Simulation summary

Ge3O8Si (P2/m) by GW (G₀W₀@PBE) -> computed energy band gap 4.48 eV
GaInO6Y2 (P-6m2), +2% biaxial strain in (0001), no Poisson relaxation by PBE0@PBE -> computed energy band gap 4.46 eV
InGa2BN4 (Cm), at 5 GPa by PBE+D3(BJ) -> computed energy band gap 1.12 eV
AsBi2Ga2In (Cm) by DFT-PBEsol -> computed energy band gap 0.00 eV
AgFSSr (P4/nmm) by DFT (LDA) -> computed energy band gap 1.04 eV
InB2N3 (P-6m2), on the lattice of GaB2N3 by r2SCAN+rVV10 -> computed energy band gap 0.00 eV
Mo3S4Te4W (Pm), +3% biaxial strain in (001), no Poisson relaxation by HSE06@PBE -> computed energy band gap 0.89 eV
C5TaZr4 (I4/mmm), under uniaxial strain of +0.8% in the [100] direction by DFT-PBE -> computed energy band gap 0.00 eV
ScAlSi2O7 (C2) by DFT-HSE06 -> computed energy band gap 6.52 eV
LaO6Sc2Y (Pm) by DFT-HSE06 -> computed energy band gap 4.73 eV
La2CdS4 (Fd-3m) by PBE+D3(BJ) -> computed energy band gap 1.15 eV [lab value: La2CdS4 (Th3P4 type, I-43d): optical gap = 2.6 eV (approximate, optical absorption)]
RhRu (C2/m), (100) plane strained biaxially by +1.6% by DFT-PBE -> computed energy band gap 0.00 eV
CoRu (Pm-3m) by DFT-r2SCAN -> computed energy band gap 0.00 eV
NbReS3Te (P3m1) by r2SCAN+rVV10 -> computed energy band gap 0.00 eV
GeSi3Sn (R3m) by DFT-r2SCAN -> computed energy band gap 0.22 eV
rutile TiO2 (P42/mnm), -3% biaxial strain in the (110) plane by GW (G₀W₀@PBE) -> computed energy band gap 3.37 eV [lab value: unstrained TiO2 (rutile, P42/mnm): band gap = 3.05 eV (approximate)]
F6LiSb (R-3) by DFT-PBEsol -> computed energy band gap 5.01 eV
Cs2S2Zn (Ibam) by WC -> computed energy band gap 2.89 eV
S (P3_221) by DFT-r2SCAN -> computed energy band gap 2.48 eV [lab value: S (Fddd): band gap = 2.65 eV (298 K)]
GeSb2Te4, 2D sheet, biaxially strained in plane by -0.75% by HSE06@PBE -> computed energy band gap 0.75 eV
CoGeMnSi (P2_1), +2% biaxial strain in (001), no Poisson relaxation by DFT-PBEsol -> computed energy band gap 0.00 eV
Hf2N4NbTi (Pmmm), (100) plane strained biaxially by +2% by revTPSS -> computed energy band gap 0.00 eV
Al3BN6Sc2 (P3m1) by DFT-HSE06 -> computed energy band gap 3.58 eV
BaFeH6Mg (F-43m) by DFT-HSE06 -> computed energy band gap 3.18 eV